DFT results

- In₇Te₁₀ (space group R32, rhombohedral), bismuth at the indium position (Bi_In) (site 3 of 3), substituted fraction x = 1/14: HSE06 substitution energy 1.1 eV